Simulation summary

According to rev-vdW-DF2, Ir on IrSi(011) (b < a < c), Si-terminated and precovered with 5.1 F adatoms/nm² (slab cell with a surface area of 1.57 nm²) (remark: the surface itself rearranges) has a shortest bond from adsorbate Ir to surface Si of 2.29 Å and a shortest bond from adsorbate Ir to surface Ir of 2.52 Å. According to TASK on r2SCAN geometries, zinc-blende SiC (3C, F-43m) with 3.12% O substitution on the C sublattice (1.5×10²¹ dopants/cm³) (neutral dopants in a periodic supercell, lattice constants fixed at the undoped r2SCAN values, 3m site symmetry, without SOC) (remark: the same calculation in HSE06 missed its lab check; another form is close in energy, and other methods may prefer it) has a theoretical change in the band gap on doping (between the host-like band edges) of -0.034 eV. According to r2SCAN with HSE06 band edges, ruthenium on the tin site (Ru<sub>Sn</sub>) in ordered inverse spinel zinc orthostannate [P4<sub>1</sub>22] (remark: such peaks were too low in GaN) has an emission peak if radiative (hole capture at charge 0) of 1.39 eV. According to r2SCAN meta-GGA, an O atom (neighbours Ga at 1.86 Å (which has 4 O), Ga at 2.08 Å (4 O), In at 2.13 Å (5 O), In at 2.47 Å (6 O); 2.46 Å from the defect) at an O vacancy (charge 0; the missing O was bonded to 1 In and 2 Ga; nearest metals In at 1.8 Å, Ga at 1.8 Å, Ga at 2.7 Å, Ga at 3.0 Å and In at 3.6 Å) in amorphous In-Ga-O with In:Ga = 2:1 (remark: not checked against measurements; a learned potential made the glass; the structure isn't a minimum in HSE06; it may ionize in a larger cell; with the core hole its sign may differ) has an initial-state O 1s binding-energy shift (relative to its element's mean in the defect-free film) of 0.47 eV and an initial-state O 1s binding-energy shift (relative to the same atom without the defect) of 0.54 eV. According to optB88-vdW//rev-vdW-DF2, scission of surface-bound Co(PF<sub>3</sub>)<sub>4</sub> into surface-bound Co(PF<sub>3</sub>)<sub>3</sub> and PF<sub>3</sub> on the Co/Si termination of CoSi<sub>2</sub>(110) (remark: this method puts whole depositions too far uphill) has a reaction energy (each species adsorbed separately) of -2.71 eV. According to r2SCAN ΔSCF on r2SCAN+rVV10 geometries, a Ru atom (in a molecule with no bond to the surface; bonded to 10 C) of intact adsorbed Ru(EtCp)2 on hydroxylated (-111) surface of monoclinic HfO<sub>2</sub> with 2.3 terminal and 2.3 bridging OH groups per nm² (surface coverage 0.76 nm⁻²) (remark: its lab check passed, but had no case like this; its calibration, in a metal, may not carry over; less sure for a transition metal in a compound) has a core-level Ru 3d5/2 binding energy (from the vacuum level of the adsorbate-free surface, calibrated to one measured line) of 285.20 eV. At the r2SCAN on HSE06 geometries level, the nitrogen–sulfur complex (N<sub>P</sub>–S<sub>P</sub>) in 3C-gallium phosphide (charge 0, spin 1/2, about Cs symmetry, nucleus: Ga with 4 P at 2.36 to 2.37 Å, 7.33 Å from the atom with the most spin) (remark: this charge is never the stable one) shows a net spin on the atom (in its Voronoi cell) of 0.014 electrons. According to rev-vdW-DF2, the band of the symmetric N-H stretch of weakly hydrogen-bonded NH2 bonded to Si (2 modes per cell) at the reacting site after the step N-H* + HfCl4 → N-HfCl3* + HCl on α-cristobalite SiO2(101) with 4.9 NH2 per nm² (1.6 nm² cell) (remark: one of several forms of this termination; the product may have lower forms) has a mean length of the stretching bonds of 1.025 Å. At the r2SCAN meta-GGA level, substitutional yttrium on an tantalum site in a-TaC (mean of the per-site values) (remark: a learned potential made the glass) shows a Bader charge of Y of 1.67 e, a Bader volume of Y of 13.0 Å³, a magnetic moment of Y of 0 μB and a distance from Y to its nearest atom of 2.36 Å. At the r2SCAN+rVV10 level, a shorted capacitor of tetragonal (P4mm) PbZr0.5Ti0.5O3 (001) between Pd(001) electrodes (16 cation planes thick, ending in (Zr,Ti)O2 below and PbO above, ordered alloy, fcc Pd strained to fit the film, single domain, polarized away from the top interface) (remark: the same calculation in HSE06 missed its lab check; an interface reacted) shows an electron barrier (interface that the polarization points away from) of 1.74 eV, an electron barrier (interface that the polarization points toward) of 0.56 eV, a hole barrier (interface that the polarization points away from) of 1.07 eV and a hole barrier (interface that the polarization points toward) of 2.25 eV. According to RPBE//rev-vdW-DF2, the reaction N2O* → NO* + N* on Mo(110) precovered with 2.3 acac per nm² (1.75 nm² cell, acac: acetylacetonate) (remark: not checked against measurements; the layer rearranges into a higher form than its reference, and a lower one may exist; an adsorbed state may be short-lived; it may split as it lands; the layer has a lower arrangement that the search missed) has a reaction energy (each species adsorbed separately) of -1.79 eV. According to r2SCAN ΔSCF, an O atom (bonded to 2 Hf at 2.00 to 2.20 Å and 1 Ta at 2.02 Å; 3.7 Å from the defect's centre; 1.8 Å into the monoclinic HfO2(001) from the electrode's outer plane) at Al on Hf's site (3.2 Å into the monoclinic HfO2(001) from the electrode's outer plane) in a stack of m-HfO<sub>2</sub>(001) between two TaN(001) contacts (remark: atoms' shifts narrowly missed their lab check; one small model of the interface; the stack has a lower, rebuilt form; includes a wider rearrangement of the stack; atoms move off their sites; the oxide's binding energies are probably too high) has a core-level O 1s binding energy (from the Fermi level, calibrated to one measured line) of 531.00 eV. At the r2SCAN on r2SCAN+rVV10 geometries level, a surface O atom (bonded to H and Zn, and to In of the adsorbate; donating an H bond to O; 0.6 Å above the adsorbate-free surface's top heavy atom) beside the adsorbed product of the step O-InEt2* + H2O → O-InEt(OH)* + C2H6 (earlier: InEt3 binds at O-H and loses Et as C2H6) on hydroxylated wurtzite ZnO(0001) (5.6 bridging OH/nm²) (surface coverage 0.92 nm⁻²) (remark: the slab has an unscreened polarization field; the product may have lower forms) shows a Bader charge of O (ground state) of -1.31 e and a Bader charge of O (with the core hole, counting its charge) of -0.82 e. At the HISS level, hydrogen interstitial (H_i) in a-In-Ga-Zn-O with In:Ga:Zn = 1:1:4 (156-atom supercell, sample 4, E<sub>F</sub> at the CBM, referenced to ½H<sub>2</sub>) (remark: a learned potential made the glass; the activation energy is too high, to judge by measurements) shows a lowest formation energy plus long-range migration barrier (charge +1) of 0.54 eV. According to r2SCAN+rVV10//rev-vdW-DF2, the elementary step SiHCl<sub>3</sub>* → SiHCl<sub>2</sub>* + Cl* on the Si-terminated (10-12) surface of NbSi<sub>2</sub> at a preadsorbed Si coverage of 13.7 nm⁻² (slab cell with a surface area of 1.53 nm²) (remark: the same calculation in rev-vdW-DF2 missed its lab check on clean surfaces' barriers; the layer has a lower arrangement that the search missed) has an activation barrier from the adsorbed reactant of 0.83 eV and an energy of the transition state relative to the gas-phase reactant of 0.35 eV. According to r2SCAN meta-GGA, H interstitial near the amorphous HfO<sub>2</sub>/amorphous Al<sub>2</sub>O<sub>3</sub> interface (depth of 5.8 Å in amorphous HfO<sub>2</sub> from interface 1, 1 O neighbor(s) in charge state +1, 3 Hf neighbor(s) in charge state -1, E<sub>F</sub> = E<sub>VBM</sub> of a-HfO<sub>2</sub>, referenced to molecular H<sub>2</sub>) (remark: one site in one model; its depth differs with its charge; not checked against measurements) has a formation energy (charge -1) of 4.04 eV.